1. barium gold gallium germanide BaAuGa₂Ge (space group I4mm), (103)-oriented surface: r²SCAN (remark: on the GaGe side of (103), O next to Ba, H to Ba and Ge) r2SCAN H₂O* dissociation barrier 0.47 eV, ETS(H₂O dissociation, r²SCAN) -0.258 eV